Simulation summary

1. SnHgCuAgSe₄ (space group I4̄): r²SCAN+rVV10 electric field gradient (EFG) Vzz at mercury nuclei -9.34 ×10²¹ V/m², EFG asymmetry parameter η at the Hg site 0.00, magnitude of CQ(Hg) 87.4 MHz, highest Hg NQR frequency 43.7 MHz
2. MnZnSe₂ (space group P3m1): r²SCAN root-mean-square displacement of Zn along one axis at 298 K 0.120 Å, root-mean-square displacement of Mn along one axis at 298 K 0.124 Å, root-mean-square displacement of Se along one axis at 298 K 0.109 Å
3. MoCeF₆ (space group P312): r²SCAN+U opposite-spin valence band edge below the VBM 4.56 eV, opposite-spin conduction band edge above the CBM 0.81 eV
4. SnTiO₄ (space group I4₁md), at 300 kelvin: r²SCAN 100 × τ_4ph⁻¹/τ_total⁻¹ for heat-carrying modes 28, percentage contribution of tunneling to thermal conductivity 25
5. La2ScAlO6 (space group P21/c), Sc vacancy: HSE (2+/3+) level relative to the valence band maximum 0.36 eV
6. PtRh₆Mo₂ (space group Fmmm): r²SCAN electric field gradient (EFG) Vzz at platinum nuclei -2.95 ×10²¹ V/m², EFG asymmetry parameter η at the Pt site 0.79
7. HgBiTlF₆ (space group P3̄1c): r²SCAN electric field gradient (EFG) Vzz at thallium nuclei 1.83 ×10²¹ V/m²
8. CoFeY₂ (space group R3m): r²SCAN with spin–orbit coupling MAE/V -0.51 MJ/m³, E_MCA -0.14 meV per magnetic atom
9. Hf3Fe2Pd (space group P4/mmm): r²SCAN magnon bandwidth 723 meV, magnon stiffness 1540 meV Å², Aex 9.8 pJ/m
10. AlGaCu₂Se₂S₂ (space group C2), Mn(Cu), Wyckoff site 2a, (x, y, z) = (0, 0, 0), atomic chemical potentials minimizing the defect formation energy: r²SCAN with HSE06 band edges E_form at the VBM (q = +1) -0.60 eV, E_form at the VBM (q = 0) 1.53 eV
11. gamma-manganese(III) oxide hydroxide (space group P2₁/c): r²SCAN+U root-mean-square displacement of Mn along one axis at 298 K 0.067 Å, root-mean-square displacement of O along one axis at 298 K 0.076 Å, root-mean-square displacement of H along one axis at 298 K 0.128 Å
12. Pt₄Pd₃Co (space group I4/mmm): r²SCAN average atomic basin volume of cobalt from Bader analysis 10.0 Å³, average atomic basin volume of palladium from Bader analysis 14.1 Å³, average atomic basin volume of platinum from Bader analysis 16.5 Å³
13. Ba4Cu (space group I4/m): r²SCAN electric field gradient (EFG) Vzz at barium nuclei -3.76 ×10²¹ V/m², EFG asymmetry parameter η at the Ba site 0.72, magnitude of CQ(Ba) 21.4 MHz, highest Ba NQR frequency 11.6 MHz, electric field gradient (EFG) Vzz at copper nuclei -0.71 ×10²¹ V/m², magnitude of CQ(Cu) 3.79 MHz
14. PbBi₂Te₄/bismuth telluride bilayer: r²SCAN+rVV10 interfacial dipole step ΔV -0.01 eV
15. amorphous silicon-nitrogen-oxygen (40 at.% Si, 40 at.% N and 20 at.% O), F(N), site-to-site average: HSE (remark: this method failed its lab check in oxides; a learned potential made the glass) (+/2+) level relative to the valence band maximum 2.04 eV, (+/2+) level's depth below the conduction band minimum 2.64 eV
16. SnEu (space group Cmcm): r²SCAN+U Weiss constant θ 23 K
17. Cd₄OS₃ (space group Pmn2₁), v(O), under the most favorable growth conditions for the defect: r²SCAN with HSE06 band edges (remark: further charges may be stable) formation energy (EF = Eg/2) 0.35 eV
18. Lu2TiO5 (space group Pnma), neutral Ti vacancy, Ti-rich: r²SCAN E_form 13.6 eV
19. AuSr₅P (space group P2₁/m), 197Au Mössbauer parameters: r²SCAN Au quadrupole splitting -1.80 mm/s, electric field gradient (EFG) Vzz at gold nuclei -16.6 ×10²¹ V/m², EFG asymmetry parameter η at the Au site 0.34
20. Al₃FeMn₂ (space group P4/mmm), v(Mn)[0], Mn-rich: r²SCAN (remark: ends as Fe on Mn's site beside a vacancy of Fe) net moment change 3.9 μB
21. Ir₂FeY₂ (space group Immm): r²SCAN magnitude of CQ(Ir) 645 MHz, highest Ir NQR frequency 334 MHz
22. Cu(001) on SiO2(111) (α-cristobalite structure): r²SCAN+rVV10 with HSE06 band edges electron injection barrier 2.21 eV [experiment: Cu on SiO2 (amorphous): Schottky barrier for electrons 3.8 eV (film, SiO2 electron affinity taken as 0.9 eV, C-V)]
23. amorphous tantalum-oxygen (28.6 at.% Ta and 71.4 at.% O), Coᵢ: HSE (remark: this method failed its lab check; a learned potential made the glass; the carrier often lies away from the defect) standard deviation of the thermodynamic transition level ε(+4/+3) with respect to the VBM, over sites 0.22 eV, standard deviation of the thermodynamic transition level ε(+4/+2) with respect to the VBM, over sites 0.16 eV
24. ordered HgTe₀.₈Se₀.₂ (space group R3m): HSE06 with spin–orbit coupling undoped electrical conductivity over relaxation time along the c axis at room temperature 0.36 ×10¹⁸ per Ω m s, undoped electrical conductivity over relaxation time along the c axis at 600 K 1.1 ×10¹⁸ per Ω m s, undoped electrical conductivity over relaxation time along the c axis at 900 K 2.0 ×10¹⁸ per Ω m s